- aqueous-phase reaction of F⁻ with the gallium silicate model cluster Si(OH)$_{3}$–OGa(OH)$_{2}$(H$_{2}$O) that breaks the Si–O bond, associative pathway, 3 additional explicit waters, etchant concentration 1 mol/L: B3LYP-D4/C-PCM (remark: this method missed its lab check; a lower path may exist; the metal has fewer neighbors than in many solids, so may react far more easily than its film; the metal may hold too few waters; forms with a further bridge, which can be much lower, were left out) free-energy increase ΔG at 25 °C between the two states identified by ωB97M-V as setting the barrier 83.1 kJ mol⁻¹
- isolated neutral H–Bi atom pair, head-on impact, CM-frame energies, lowest electronic state obtained: scalar-relativistic PBE0 (remark: not checked against measurements; lacks spin-orbit coupling, which matters here) minimum approach distance at an energy of 1 eV 1.283 Å, minimum approach distance at an energy of 3 eV 1.198 Å, minimum approach distance at an energy of 10 eV 1.028 Å, minimum approach distance at an energy of 30 eV 0.816 Å, minimum approach distance at an energy of 100 eV 0.574 Å
- polar Pca2₁ phase of HfO$_{2}$ with 9.38 cat.% Ce, cell and ions relaxed to zero stress, single Hf$_{29}$Ce$_{3}$O$_{64}$ SQS cell, single-domain state, 1 along the long axis, 3 along P measured from the fluorite phase: DFT (PBEsol) (remark: not checked against measurements) elastic tensor component C$_{44}$ 86 GPa, elastic tensor component C$_{55}$ 83 GPa, elastic tensor component C$_{66}$ 121 GPa
- gas-phase reaction Ga(thd) → Ga + thd, thd: 2,2,6,6-tetramethyl-3,5-heptanedionato: r²SCAN-D4//PBE0-D3(BJ) (remark: not checked against measurements) DH_298 (bond dissociation enthalpy) 426.8 kJ mol⁻¹
- bimolecular gas-phase exchange Si(OCH$_{3}$)$_{4}$ + Si$_{2}$H$_{6}$ → SiH(OCH$_{3}$)$_{3}$ + CH$_{3}$OSiH$_{2}$SiH$_{3}$: ωB97M-V//ωB97X-D3(BJ) Eckart tunneling correction factor for the highest transition state at 100 °C 1, Eckart tunneling correction factor for the highest transition state at 200 °C 1, Eckart tunneling correction factor for the highest transition state at 300 °C 1, Eckart tunneling correction factor for the highest transition state at 400 °C 1
- the reaction PtO* → Pt* + O* on Pt(111): rev-vdW-DF2 (remark: this method puts whole depositions too far uphill) ΔE$_{rxn}$ (species adsorbed separately) 0.05 eV
- a-In-Ga-O (cation ratio In:Ga = 1:1), O atom (bonded to 1 In and 2 Ga; 3.22 Å from the defect) at an O vacancy holding two H (charge +2; as one H on metal and a hydroxyl; the missing O was bonded to 1 In and 2 Ga; nearest metals In at 2.0 Å, Ga at 2.2 Å, Ga at 2.2 Å, Ga at 3.2 Å and In at 3.3 Å): HSE06 on r²SCAN geometries (remark: such values missed their lab check; a learned potential made the glass; the structure isn't a minimum in HSE06) ¹⁷O quadrupolar coupling constant C_Q 5.61 MHz
- clean Rh(111) surface, C atom (bonded to 3 H and N; one of 6 alike) of intact adsorbed HfCp(NMe2)3, surface coverage 1.01 nm⁻²: r²SCAN ΔSCF on r²SCAN+rVV10 geometries (remark: its lab check passed, but had no case like this) binding energy E$_{b}$ of the carbon 1s level with respect to the Fermi energy after calibration to one experimental line 285.47 eV
- Si-N bond breaking by F⁻(aq) in SiCN modeled as a Si(CH$_{2}$SiH$_{3}$)(OH)$_{2}$-NHSiH$_{3}$ cluster, associative pathway, 3 additional explicit waters, etchant concentration 1 mol/L: PBE0-D3(BJ)/SMD//B3LYP-D4 (remark: this method missed its lab check; the change with temperature is unreliable; ωB97M-V's Si-N barriers are far below those from measured etch rates) log10 of the Eyring rate constant per bond (s⁻¹) at 80 °C and 1 M etchant -0.5
- bare Mo(110) versus dried amorphous SiO2, with strained, exposed Si and 1.4 free OH per nm², initial uptake of MoCl5 after the inhibitor aniline (100 Pa; a layer with a one-molecule gap in each cell wherever it stays), P$_{prec}$ = 10 Pa: transition-state theory on optB88-vdW//r²SCAN+rVV10 (no better than guessing on published processes) (remark: r2SCAN+rVV10 missed its lab check on sticking probabilities; first steps on ideal surfaces, not a film's selectivity; one patch of a glass that a learned potential made; the slab has a lower form; this approach missed its lab check on selectivity; uptake on Mo(110) may be too high; uptake on dried SiO2 is rough) log10 of the uptake rate on Mo(110) over that on dried SiO2 (250 °C) 0.1, log10 of the uptake rate on Mo(110) over that on dried SiO2 (400 °C) 0.0, log10 of the uptake rate on Mo(110) over that on dried SiO2 (550 °C) 0.2
- aqueous [Zn(C2H3O2)(OH)(H2O)3], trigonal bipyramidal, singlet, ligand bound by 1 carboxyl O; ligand, in any protonation state: acetate: B3LYP-D4/C-PCM with no outer waters bond length r(O-H) at the H bearing the most positive charge 0.971 Å, ZPE 356.1 kJ mol⁻¹, number of atoms directly bonded to the zinc atom 5
- cubic ZrN (Fm-3m), carbon trapped by the nitrogen vacancy, C adjacent to 6 Zr, counting the cost of creating the vacancy, diamond as C source, pure N as sink for the removed atom: PBEsol on rescaled r²SCAN geometries (remark: not checked against measurements) energy of solution ΔE$_{sol}$ (ZPE not included) 1.74 eV
- Mo(N(CH$_{3}$)$_{2}$)2* on Si-terminated Mo$_{5}$Si$_{3}$(110): rev-vdW-DF2 nearest surface Si distance from adsorbate Mo 2.44 Å, shortest adsorbate-surface Mo-Mo bond length 3.04 Å, nearest surface Mo distance from adsorbate H 2.07 Å, nearest surface Mo distance from adsorbate N 2.24 Å, r$_{max}$(Mo–N), adsorbate-internal bonds 2.17 Å, r$_{max}$(C–N), adsorbate-internal bonds 1.48 Å
- HfF$_{4}$(100) plus one HfF$_{4}$ unit, reaction Hf* + 4 F* + pyridine(g) → HfF4(py)(g) (py = pyridine) at the added Hf atom (originally bonded to 6 F), in-plane supercell area: 1.52 nm2: RPBE//r²SCAN+rVV10 (remark: not checked against measurements) energy of the overall reaction per atom removed -0.82 eV
- zircon-type HfSiO$_{4}$, H$_{i}$-H$_{i}$, charge -1, spin 1/2, about C2 symmetry, nucleus: O with 1 Si at 1.74 Å and 2 Hf at 2.10 to 2.11 Å, 2.1 Å from the atom with the most spin, mean of 2 alike: DD-PBE0 on HSE06 geometries (remark: this charge is never the stable one) ¹⁷O isotropic hyperfine coupling constant 2.27 MHz, A$_{dip}$(¹⁷O) (A∥ = A$_{iso}$ + 2A_dip) -5.55 MHz, electric quadrupole interaction constant eQV_zz/h of O-17 2.86 MHz, local spin population from Voronoi analysis 0.029 electrons
- Si–N bond cleavage in the silicon nitride cluster model SiF$_{3}$-NHSiH$_{3}$ by HF with acetic acid in aqueous solution, reactants plus 3 explicit H2O, preformed etchant complex conc. 1 M, associative mechanism: ωB97M-V/C-PCM//B3LYP-D4 (remark: this method missed its lab check) Gibbs free energy change for forming the third intermediate (adduct) from the isolated reactants at 25 °C -46.6 kJ mol⁻¹, free energy of the fourth transition state (Si–N bond breaking with hydrogen transfer) with respect to the isolated reactants at 25 °C 0.1 kJ mol⁻¹, Gibbs energy ΔG of the post-reactive complex relative to the reactants at infinite separation (25 °C) -59.3 kJ mol⁻¹
- C-doped antipolar orthorhombic Pbca ZrO$_{2}$ with 12.5% of the cation sites occupied by C, fully relaxed Zr$_{28}$C$_{4}$O$_{64}$ supercell, one special quasi-random structure: DFT-LDA (remark: not checked against measurements) pseudocubic lattice parameter, shortest axis 4.980 Å, length of the middle pseudocubic axis 5.069 Å, longest pseudocubic lattice constant 5.233 Å
- dissociation of adsorbed CH$_{3}$CH$_{2}$OH into adsorbed CH$_{3}$CHOH and H on Ru(0001): rev-vdW-DF2 (remark: this method missed its lab check) activation energy from the adsorbed reactant 0.63 eV, saddle-point energy with respect to the gaseous reactant -0.20 eV
- Al on Hf's site in a stack of monoclinic HfO2(010) between W(110) electrodes with 5.6 more O per nm², 3.0 Å from the electrode's outer plane at interface 1, in the monoclinic HfO2, at a site bonded to 6 O, 9.4×10¹³ per cm²: LAK (remark: one site in one model; another form of the defect shifts it differently; only its sign was checked against measurements) electron barrier shift (positive for an increase in effective work function) 0.10 eV
- cubic Al$_{3}$Sc (Pm-3m), palladium diffusion by exchange with a vacancy, substitutional on the Al site, paired with V_Al: r2SCAN meta-GGA (remark: not checked against measurements; activation energies built on it missed their lab check) 3D migration barrier 1.30 eV, E$_{saddle}$,max (solute hops) − E$_{min}$ (solute–vacancy pair) 1.30 eV
- an isolated pair of neutral P and Cu atoms, lowest electronic state found, spin-unrestricted: scalar-relativistic r²SCAN expectation value of the total spin-squared operator S² at r = 0.2 Å 0.93, expectation value of the total spin-squared operator S² at r = 0.25 Å 0.00, expectation value of the total spin-squared operator S² at r = 0.3 Å 0.88, expectation value of the total spin-squared operator S² at r = 0.35 Å 0.00, expectation value of the total spin-squared operator S² at r = 0.4 Å 0.00, expectation value of the total spin-squared operator S² at r = 0.45 Å 0.00
- a-InMgO_x (In:Mg = 5:1): r2SCAN meta-GGA (remark: a learned potential made the glass; not checked against measurements) mean atomic charge of In from Bader analysis 1.92 e, mean atomic charge of Mg from Bader analysis 1.75 e, mean atomic charge of O from Bader analysis -1.33 e
- FeSi-type RuSi (P213), Sn on Si's site: r²SCAN with HSE06 band edges (remark: a further charge may be stable; this method missed its lab check) only stable charge state 0.00 e
- isolated neutral Ni–Y atom pair, μ < 0 if Y is δ−, lowest-energy electronic solution found: scalar-relativistic r²SCAN dipole moment at R = 2 Å 2.01 D
- MoPt2-type WPt$_{2}$, structure optimized with r2SCAN, axes chosen so that c > b > a: PBEsol + Boltzmann transport with a constant mean free path (remark: the same calculation in r2SCAN missed its lab check; so anisotropic that a polycrystal's value can lie far from the mean) ordinary R$_{H}$ at 295 K (H ∥ a, low-field limit, negative if electron-like) 2.48 ×10⁻¹⁰ m³/C, ordinary Hall effect (OHE) coefficient in a weak b-axis magnetic field at 295 K (negative for electrons) 0.356 ×10⁻¹⁰ m³/C, normal Hall coefficient at 295 K in a weak magnetic field parallel to c (negative for n-type conduction) 1.73 ×10⁻¹⁰ m³/C, direction-averaged ordinary low-field Hall coefficient R$_{H}$ at 295 K (negative for electrons) 1.52 ×10⁻¹⁰ m³/C
- gaseous InCl2(dmp), name: dichloro(3-dimethylaminopropyl)indium: binary-encounter-Bethe (BEB) theory on Hartree-Fock orbitals with an ωB97M-V threshold (remark: not checked against measurements) maximum total electron-impact ionization cross section 24.2 Å², electron energy at which the ionization cross section peaks 76 eV
- aqueous-phase scission of the Si-O linkage by H$_{3}$PO$_{4}$ in the Si(CH$_{3}$)(OH)$_{2}$-OSiH$_{3}$ cluster representing a low-κ SiCOH dielectric, 3 additional explicit water molecules, 1 M etchant, associative pathway, not the lowest path found: PBE0-D3(BJ)/SMD//B3LYP-D4 (remark: this method missed its lab check; a structure keeps a stray imaginary mode) Gibbs free energy of activation ΔG‡ at 25 °C for the greatest climb from the reactants or any previously reached minimum 86.3 kJ mol⁻¹
- sinoite (Si$_{2}$N$_{2}$O), Vac$_{O}$ center, charge +2, atom: N with 3 Si at 1.64 to 1.77 Å, 2.7 Å from the defect: PBEsol ΔSCF on r²SCAN geometries (remark: such values missed their lab check) N 1s BE shift vs. pristine crystal 1.95 eV
- a-In-Ga-O (cation ratio In:Ga = 3:1), O atom (bonded to 4 In; 3.06 Å from the defect) at interstitial H (charge -1; as a hydroxyl; nearest metals In at 2.6 Å, In at 2.6 Å, In at 2.6 Å, In at 2.8 Å and In at 3.1 Å): r2SCAN meta-GGA (remark: not checked against measurements; a learned potential made the glass; it may ionize in a larger cell; metals trap two of the electrons, and in HSE06 such forms are almost never as stable as charge +1; includes a lasting rearrangement of the glass; without the cell's charged background, about 0.2 eV higher per unit of positive charge; with the core hole its sign may differ) initial-state O 1s core-level binding energy shift relative to the O average in the defect-free film -0.43 eV, O 1s BE shift (initial state only, same atom, defective minus pristine) 0.04 eV
- orthorhombic TiSi$_{2}$ (Fddd), arsenic on the silicon sublattice at the (001) stacking fault, 1/4[110] translation, with b the shortest axis and c the longest: r2SCAN meta-GGA QTAIM charge of As in the site adjacent to the fault plane -0.95 e, nearest-neighbour distance of As at the site closest to the fault plane 2.556 Å, QTAIM charge of As at a site remote from the fault -0.95 e, As nearest-neighbour distance far from the fault plane 2.538 Å, ΔV$_{rel}$ at a site remote from the fault plane 2.0 Å^3
- rhombohedral ZnInGaO$_{4}$ (R3m), Co$_{Ga}$ center, chemical potentials referenced to the elemental phases: rev-vdW-DF2 with HSE06 band edges (remark: not checked against measurements) midgap formation energy 2.89 eV, favored charge state for the Fermi level at the gap center 0.00 e
- CH$_{3}$NCH(a) → CH$_{3}$NC(a) + H(a) on IrAl(110)-Al/Ir: r²SCAN+rVV10//rev-vdW-DF2 (remark: the same calculation in rev-vdW-DF2 missed its lab check) activation energy from the adsorbed reactant 1.08 eV